With rev-vdW-DF2, we obtain for the reaction Mo((CH3)3CN)2(N(CH3)2)2* → Mo((CH3)3CN)(N(CH3)2)2* + (CH3)3CN* on Mo(110) precovered with 3.4 C2H5 per nm² (1.75 nm² cell) a r(Mo···N) of the scissile bond in the transition structure of 3.38 Å, a rigid-slab imaginary frequency at the first-order saddle point, given as a positive number of 136 1/cm, a net QTAIM charge on the adsorbate in the transition state of -1.72 e and a ZPE(TS) − ZPE(reactant state) of -0.04 eV.

With RPBE//r2SCAN+rVV10, we obtain for the etch step (*Ge)3GeCl + H(g) → (*Ge)2GeHCl + *Ge• (H• breaking the Ge-Ge back bond) on (111) surface of germanium with one Cl atop every top-layer Ge atom (periodic surface cell, 1.25 nm² in area) (remark: r2SCAN+rVV10 missed its lab check on barriers; its electronic state is in doubt; semilocal DFT tends to lower or remove radicals' barriers; the saddle may be that of another motion) a reverse barrier of 0.84 eV.

Calculations on the N_O defect in a-In-Ga-Zn-O with a cation ratio of In:Ga:Zn = 5:1:3 (fourfold O site in the pristine host, with Ga at 1.88 Å and In at 2.16, 2.18 and 2.23 Å) with HSE (remark: a learned potential made the glass; not checked against measurements, and a related check on crystals missed; one site in one model) yield a transition level ε(+/−) measured from the VBM of 1.60 eV.

Calculations on LuNi2Si2 (I4/mmm) (r2SCAN structure) with LAK yield a ρ₀λ product along a (constant mean free path approximation) of 11.4 ×10⁻¹⁶ Ω m², a ρλ along the c axis at constant λ of 7.58 ×10⁻¹⁶ Ω m² and a ρλ product (constant mean free path, from the direction-averaged conductivity) of 9.78 ×10⁻¹⁶ Ω m².